## inverse Heusler Ti2FeGa (F-43m)
RPA@PBEsol results
remark: doubtful: it includes the strain energy of another functional's geometry
enthalpy of formation: -0.23 eV atom⁻¹

## TaB12 (Fm-3m)
HSE06 results
calculated band gap E$_g$: 0.00 eV

## monoclinic zirconium oxide (P2$_1$/c, No. 14), -4.5% uniaxial strain along [001], other dimensions held
PBEsol results
electron effective mass: 1.65 m0

## C$_6$H$_{10}$Cl$_4$N$_4$Pt (P-1, No. 2)
optB88-vdW results
remark: doubtful
harmonic mean of the directional hole effective masses: 5.692 m0